We ran r2SCAN+rVV10 on La4GaTe3 (space group P2/c) and found that its electric field gradient Vzz at Ga is 0.45 ×10²¹ V/m², its EFG asymmetry (Ga) is 0.53, its Ga NQCC (absolute value) is 1.88 MHz and its highest-frequency Ga NQR line is 0.982 MHz.
We ran r2SCAN+rVV10 on rhombohedral Gd1 Rb1 Se2 (space group R-3m) and found that its electric field gradient Vzz at Rb is -5.17 ×10²¹ V/m², its EFG asymmetry (Rb) is 0.00, its Rb NQCC (absolute value) is 16.7 MHz, its highest-frequency Rb NQR line is 8.35 MHz, its electric field gradient Vzz at Gd is 3.22 ×10²¹ V/m² and its EFG asymmetry (Gd) is 0.01.
When orthorhombic K3 Po2 Se2 Ta1 (space group Fmm2) is calculated with r2SCAN+rVV10, the electric field gradient Vzz at Ta is -7.06 ×10²¹ V/m², the EFG asymmetry (Ta) is 0.34, the Ta NQCC (absolute value) is 541 MHz, the highest-frequency Ta NQR line is 115 MHz, the electric field gradient Vzz at Po is -19.2 ×10²¹ V/m² and the EFG asymmetry (Po) is 0.91.
When triclinic Ag4 Br2 Cl5 (space group P-1) is calculated with r2SCAN+rVV10, the electric field gradient Vzz at Br is 46.1 ×10²¹ V/m², the EFG asymmetry (Br) is 0.59, the Br NQCC (absolute value) is 344 MHz and the highest-frequency Br NQR line is 182 MHz.
We ran r2SCAN on trigonal O6 Sn1 Te1 Zn1 (space group P-31c) and found that its electric field gradient Vzz at Te is 4.31 ×10²¹ V/m², its EFG asymmetry (Te) is 0.00, its electric field gradient Vzz at O is -11.8 ×10²¹ V/m², its EFG asymmetry (O) is 0.72, its O NQCC (absolute value) is 7.32 MHz and its highest-frequency O NQR line is 2.03 MHz.
When V4GaC2P (space group P-6m2) is calculated with r2SCAN, the electric field gradient Vzz at P is -3.85 ×10²¹ V/m² and the EFG asymmetry (P) is 0.00.
We ran r2SCAN on hexagonal Al3 Ga3 Zn1 (space group P63/m) and found that its electric field gradient Vzz at Zn is 0.14 ×10²¹ V/m², its EFG asymmetry (Zn) is 0.00, its Zn NQCC (absolute value) is 0.409 MHz, its highest-frequency Zn NQR line is 0.123 MHz, its electric field gradient Vzz at Ga is -2.26 ×10²¹ V/m² and its EFG asymmetry (Ga) is 0.53.
When tetragonal Co1 Fe2 Rh1 (space group P4/mmm) is calculated with r2SCAN, the electric field gradient Vzz at Rh is 0.23 ×10²¹ V/m² and the EFG asymmetry (Rh) is 0.00.
When monoclinic Au1 Ni1 Se4 (space group P2/m) is calculated with r2SCAN, the electric field gradient Vzz at Ni is -1.12 ×10²¹ V/m², the EFG asymmetry (Ni) is 0.85, the Ni NQCC (absolute value) is 4.39 MHz and the highest-frequency Ni NQR line is 2.45 MHz.
We ran r2SCAN on monoclinic Ca1 Ga1 In3 (space group C2/m) and found that its electric field gradient Vzz at Ca is 0.44 ×10²¹ V/m², its EFG asymmetry (Ca) is 0.18, its Ca NQCC (absolute value) is 0.437 MHz, its highest-frequency Ca NQR line is 0.093 MHz, its electric field gradient Vzz at Ga is 1.98 ×10²¹ V/m² and its EFG asymmetry (Ga) is 0.87.
We ran r2SCAN+rVV10 on SrBiGaS4 (space group P21/m) and found that its electric field gradient Vzz at Sr is -3.72 ×10²¹ V/m², its EFG asymmetry (Sr) is 0.52, its Sr NQCC (absolute value) is 27.5 MHz, its highest-frequency Sr NQR line is 4.48 MHz, its electric field gradient Vzz at Bi is 30.2 ×10²¹ V/m² and its EFG asymmetry (Bi) is 0.31.
When tetragonal Ga1 Ir3 V2 (space group P4/mmm) is calculated with r2SCAN, the electric field gradient Vzz at V is 0.78 ×10²¹ V/m², the EFG asymmetry (V) is 0.58, the V NQCC (absolute value) is 0.979 MHz, the highest-frequency V NQR line is 0.202 MHz, the electric field gradient Vzz at Ga is -2.91 ×10²¹ V/m² and the EFG asymmetry (Ga) is 0.03.
We ran r2SCAN+U on monoclinic Ag2 Ca1 Cr1 F8 (space group P2/m) and found that its electric field gradient Vzz at Cr is -0.77 ×10²¹ V/m², its EFG asymmetry (Cr) is 0.94, its Cr NQCC (absolute value) is 2.77 MHz and its highest-frequency Cr NQR line is 1.58 MHz.
When tetragonal Al2 Cu1 Mn1 Rh2 Ti2 (space group P-4m2) is calculated with r2SCAN, the electric field gradient Vzz at Ti is -1.33 ×10²¹ V/m², the EFG asymmetry (Ti) is 0.97, the Ti NQCC (absolute value) is 7.97 MHz, the highest-frequency Ti NQR line is 1.54 MHz, the electric field gradient Vzz at Mn is -1.61 ×10²¹ V/m² and the EFG asymmetry (Mn) is 0.00.
We ran r2SCAN+rVV10 on K4Ce3ScS8 (space group R-3m) and found that its electric field gradient Vzz at Sc is 0.42 ×10²¹ V/m², its EFG asymmetry (Sc) is 0.00, its Sc NQCC (absolute value) is 2.22 MHz and its highest-frequency Sc NQR line is 0.476 MHz.
We ran r2SCAN on hexagonal H6 Ni2 Pa1 (space group P6/mmm) and found that its electric field gradient Vzz at Ni is 4.20 ×10²¹ V/m², its EFG asymmetry (Ni) is 0.00, its Ni NQCC (absolute value) is 16.5 MHz, its highest-frequency Ni NQR line is 8.23 MHz, its electric field gradient Vzz at H is -0.25 ×10²¹ V/m² and its EFG asymmetry (H) is 0.18.
When triclinic F6 O2 P1 Sb1 (space group P-1) is calculated with r2SCAN+rVV10, the electric field gradient Vzz at Sb is -6.99 ×10²¹ V/m², the EFG asymmetry (Sb) is 0.71, the Sb NQCC (absolute value) is 91.8 MHz, the highest-frequency Sb NQR line is 25.5 MHz, the electric field gradient Vzz at P is -4.27 ×10²¹ V/m² and the EFG asymmetry (P) is 0.90.
When orthorhombic Cu1 In1 Te3 Zr1 (space group Cmcm) is calculated with r2SCAN+rVV10, the electric field gradient Vzz at Cu is 0.85 ×10²¹ V/m², the EFG asymmetry (Cu) is 0.17, the Cu NQCC (absolute value) is 4.54 MHz, the highest-frequency Cu NQR line is 2.28 MHz, the electric field gradient Vzz at In is -1.67 ×10²¹ V/m² and the EFG asymmetry (In) is 0.45.
We ran r2SCAN on CsRb2GaO3 (space group C2/m) and found that its electric field gradient Vzz at Cs is 5.16 ×10²¹ V/m², its EFG asymmetry (Cs) is 0.35, its Cs NQCC (absolute value) is 0.428 MHz, its highest-frequency Cs NQR line is 0.091 MHz, its electric field gradient Vzz at Ga is 8.79 ×10²¹ V/m² and its EFG asymmetry (Ga) is 0.25.
We ran r2SCAN on tetragonal Ag3 Ba2 Sn1 Zn4 (space group P-4m2) and found that its electric field gradient Vzz at Sn is -12.7 ×10²¹ V/m² and its EFG asymmetry (Sn) is 0.00.
When BaGa2Ge2 (space group Cmcm) is calculated with r2SCAN, the electric field gradient Vzz at Ba is -2.81 ×10²¹ V/m², the EFG asymmetry (Ba) is 0.39, the Ba NQCC (absolute value) is 16.0 MHz, the highest-frequency Ba NQR line is 8.22 MHz, the electric field gradient Vzz at Ga is 3.27 ×10²¹ V/m² and the EFG asymmetry (Ga) is 0.78.
We ran r2SCAN on hexagonal Fe1 Ni1 (space group P-6m2) and found that its electric field gradient Vzz at Fe is 2.12 ×10²¹ V/m², its EFG asymmetry (Fe) is 0.00, its electric field gradient Vzz at Ni is -3.38 ×10²¹ V/m², its EFG asymmetry (Ni) is 0.00, its Ni NQCC (absolute value) is 13.3 MHz and its highest-frequency Ni NQR line is 6.63 MHz.
We ran r2SCAN+rVV10 on monoclinic C16H12Cl2OS (space group P21) and found that its electric field gradient Vzz at O is -16.9 ×10²¹ V/m², its EFG asymmetry (O) is 0.07, its O NQCC (absolute value) is 10.4 MHz, its highest-frequency O NQR line is 3.13 MHz, its electric field gradient Vzz at S is -21.2 ×10²¹ V/m² and its EFG asymmetry (S) is 0.86.
When orthorhombic Ru4 Sc1 Ti3 (space group Pmmm) is calculated with r2SCAN, the electric field gradient Vzz at Sc is -0.79 ×10²¹ V/m², the EFG asymmetry (Sc) is 0.99, the Sc NQCC (absolute value) is 4.22 MHz and the highest-frequency Sc NQR line is 0.809 MHz.
When orthorhombic Fe5 Rh1 Ti6 (space group Cmmm) is calculated with r2SCAN, the electric field gradient Vzz at Rh is -1.03 ×10²¹ V/m² and the EFG asymmetry (Rh) is 0.65.
When tetragonal Cu12 Ge1 Zn3 (space group P4/mmm) is calculated with r2SCAN, the electric field gradient Vzz at Ge is 0.90 ×10²¹ V/m², the EFG asymmetry (Ge) is 0.00, the Ge NQCC (absolute value) is 4.27 MHz and the highest-frequency Ge NQR line is 0.712 MHz.
We ran r2SCAN on monoclinic Ba1 Mg3 Zn1 (space group P21/m) and found that its electric field gradient Vzz at Ba is -1.04 ×10²¹ V/m², its EFG asymmetry (Ba) is 0.75, its Ba NQCC (absolute value) is 5.93 MHz, its highest-frequency Ba NQR line is 3.23 MHz, its electric field gradient Vzz at Zn is 2.62 ×10²¹ V/m² and its EFG asymmetry (Zn) is 0.13.
When monoclinic Li1 Na1 S3 Ti1 (space group P21/m) is calculated with r2SCAN, the electric field gradient Vzz at Na is -0.54 ×10²¹ V/m², the EFG asymmetry (Na) is 0.20, the Na NQCC (absolute value) is 1.35 MHz, the highest-frequency Na NQR line is 0.682 MHz, the electric field gradient Vzz at Li is 0.053 ×10²¹ V/m² and the EFG asymmetry (Li) is 0.11.
We ran r2SCAN on tetragonal Bi1 Ga2 Mg4 (space group I-4m2) and found that its electric field gradient Vzz at Mg is 1.13 ×10²¹ V/m², its EFG asymmetry (Mg) is 0.26, its Mg NQCC (absolute value) is 5.44 MHz, its highest-frequency Mg NQR line is 1.61 MHz, its electric field gradient Vzz at Bi is -31.8 ×10²¹ V/m² and its EFG asymmetry (Bi) is 0.47.
When monoclinic K2 Pa1 Pb1 S4 (space group P2/m) is calculated with r2SCAN+rVV10, the electric field gradient Vzz at Pb is 5.89 ×10²¹ V/m² and the EFG asymmetry (Pb) is 0.08.
We ran r2SCAN on Pd5GeBi (space group P4/mmm) and found that its electric field gradient Vzz at Ge is -0.27 ×10²¹ V/m², its EFG asymmetry (Ge) is 0.00, its Ge NQCC (absolute value) is 1.28 MHz, its highest-frequency Ge NQR line is 0.214 MHz, its electric field gradient Vzz at Bi is 9.42 ×10²¹ V/m² and its EFG asymmetry (Bi) is 0.00.
When tetragonal Cr1 Mn2 V3 (space group P4/mmm) is calculated with r2SCAN, the electric field gradient Vzz at Cr is 2.06 ×10²¹ V/m², the EFG asymmetry (Cr) is 0.00, the Cr NQCC (absolute value) is 7.48 MHz, the highest-frequency Cr NQR line is 3.74 MHz, the electric field gradient Vzz at Mn is -1.01 ×10²¹ V/m² and the EFG asymmetry (Mn) is 0.00.